Within r2SCAN, ErZrSb (I4/mmm) is found to have an Im ε_inter at ħω = 0.5 eV of 45, an Im ε_inter at ħω = 0.75 eV of 38, an Im ε_inter at ħω = 1 eV of 22, an Im ε_inter at ħω = 1.25 eV of 15, an Im ε_inter at ħω = 1.5 eV of 13 and an Im ε_inter at ħω = 2 eV of 13.

Within r2SCAN, Sc2Ge (P4/nmm) is found to have an Im ε_inter at ħω = 3 eV of 10 and an Im ε_inter at ħω = 5 eV of 10.

Within r2SCAN+rVV10, Ca2As (Fm-3m) is found to have an Im ε_inter at ħω = 0.5 eV of 0.05, an Im ε_inter at ħω = 0.75 eV of 0.45, an Im ε_inter at ħω = 1 eV of 0.13, an Im ε_inter at ħω = 1.25 eV of 0.48, an Im ε_inter at ħω = 1.5 eV of 2.6 and an Im ε_inter at ħω = 2 eV of 3.5.

Within r2SCAN, Ni2PtSn6 (P-31m) is found to have an Im ε_inter at ħω = 3 eV of 15 and an Im ε_inter at ħω = 5 eV of 5.5.

La4Sb3 (I-43d) was studied in r2SCAN+rVV10, where its Im ε_inter at ħω = 0.5 eV equals 36, its Im ε_inter at ħω = 0.75 eV equals 21, its Im ε_inter at ħω = 1 eV equals 20, its Im ε_inter at ħω = 1.25 eV equals 14, its Im ε_inter at ħω = 1.5 eV equals 11 and its Im ε_inter at ħω = 2 eV equals 6.3.

Within r2SCAN, ScPdGa5 (P4/mmm) is found to have an Im ε_inter at ħω = 0.5 eV of 47, an Im ε_inter at ħω = 0.75 eV of 31, an Im ε_inter at ħω = 1 eV of 27, an Im ε_inter at ħω = 1.25 eV of 26, an Im ε_inter at ħω = 1.5 eV of 25 and an Im ε_inter at ħω = 2 eV of 29.

Within r2SCAN, VPd2 (Immm) is found to have an Im ε_inter at ħω = 3 eV of 21 and an Im ε_inter at ħω = 5 eV of 6.1.

Within r2SCAN, BaCu5AgP2 (P4/mmm) is found to have an Im ε_inter at ħω = 3 eV of 9.7 and an Im ε_inter at ħω = 5 eV of 6.2.